Calculated properties

| crystal | symmetry | functional | result |
|---|---|---|---|
| Zr12Co6In | Im-3 | r²SCAN | 4d orbital population per Zr atom (occupied states) 3.1; mean energy of the filled zirconium 4d states measured from the Fermi level -1.97 eV; 3d orbital population per Co atom (occupied states) 7.9; mean energy of the filled cobalt 3d states measured from the Fermi level -2.03 eV; 5s orbital population per In atom (occupied states) 1.2; mean energy of the filled indium 5s states measured from the Fermi level -6.23 eV |
| intermetallic Ca16Mg12Pd | Cm, no. 8 | r²SCAN | calculated Eg 0.00 eV |
| P4O7Se | P-1, no. 2 | r²SCAN+rVV10 | cell volume per atom 15.6 Å^3/atom |
| TiMnLaSrO6 | Pc, no. 7 | r²SCAN+U shifted to the HSE06 gap | calculated excess of the optical onset over the energy gap 0.59 eV; threshold energy for direct absorption of 10 per micrometer 2.77 eV; α_direct at λ = 589 nm 0.00 per μm; theoretical maximum power conversion efficiency of a 0.5 μm thick solar cell from direct absorption 6.8 % |